{"compound": "B2 Fe1 V2", "space_group": "P4/mbm", "system": "dilute Li impurity", "method": "r2SCAN meta-GGA", "solution energy of Li [eV]": 1.43, "enthalpy of solution of Li at saturation [eV]": 1.43, "ΔV_rel(Li) [Å³]": 0.0}
{"compound": "Mg1 N4 Zr3", "space_group": "I4/mmm", "system": "dilute Li impurity", "method": "r2SCAN meta-GGA", "solution energy of Li [eV]": -1.56, "enthalpy of solution of Li at saturation [eV]": -0.07, "ΔV_rel(Li) [Å³]": -0.9}